Simulation summary

At the LDA level, monoclinic Y4HfZrSi2O14 (space group Cm, no. 8) (remark: doubtful) shows a harmonic average of the effective mass of holes over crystal directions of 1.681 m₀.
According to PBE, a neutral Au vacancy in AuAsO4 (space group C2/c) (36-atom cell) has a total spin moment per cell of 2.966 μ_B and a highest spin magnetic moment among all atomic sites of 0.444 μ_B.
At the PBE level, the tetragonal Zr5CN4(110) surface (space group I4/mmm, no. 139) (6.9 Å thin film) shows a density of electronic states g(E) within roughly 0.2 eV on either side of the Fermi level of 0.266 states/eV per atom.
At the PBE+D3(BJ) level, a two-dimensional (2D) nanosheet of rhombohedral Ti2Te2P (space group R-3m, no. 166) (2-layer slab) shows a mean nearest-neighbour distance of 2.575 Å, a separation of the outermost nuclei along the surface normal of 15.61 Å and a mean layer spacing of 9.312 Å.